r²SCAN+rVV10 run on Si2H6 on O-precovered Ru(0001) (quarter monolayer, hcp hollows, 2×2 periodicity), coverage 0.99 per nm², reacted: split into 2 × SiH2 (on O and Ru) and 2 × H (on Ru), 2 Si-H and 1 Si-Si bonds opened finished: shortest bond from adsorbate Si to surface Ru = 2.36 angstrom, shortest bond from adsorbate Si to surface O = 1.71 angstrom, shortest bond from adsorbate H to surface Ru = 1.66 angstrom
rev-vdW-DF2 run on SiH3SiH2SiH2 adsorption on Ru/Si-terminated CsCl-type RuSi(110) (remark: an adsorbate has partly split) finished: shortest Si–Ru bond length between adsorbate and surface = 2.41 angstrom, shortest H–Ru bond length between adsorbate and surface = 1.73 angstrom, r_max(Si–H), adsorbate-internal bonds = 1.71 angstrom, longest Si-Si bond length in the adsorbate = 2.92 angstrom
vdW-DF2 run on Si2H6 adsorbed on bare RuAl(110), coverage 1.00 per nm², reacted: split into 2 × SiH (on Ru) and 4 × H (on Ru), 4 Si-H and 1 Si-Si bonds opened finished: shortest bond from adsorbate Si to surface Ru = 2.31 angstrom